Calculated properties

| Formula | Space group | Theory | Remark | E_form [eV per atom] |
|---|---|---|---|---|
| ordered CuIn₀.₅Ga₀.₅Te₂ | I-42m | r2SCAN+D3(BJ)-ATM+SOC | - | -0.32 |
| AgCu₂PS₄ | I-42m | r2SCAN | - | -0.36 |
| Pt₄Pd₆LiAu | I4/mmm | LDA | doubtful: it includes the strain energy of another functional's geometry | -0.10 |
| ordered Cs₀.₂₅Rb₀.₂₅K₀.₅Br | P2/m | TPSS | doubtful: it includes the strain energy of another functional's geometry | -1.86 |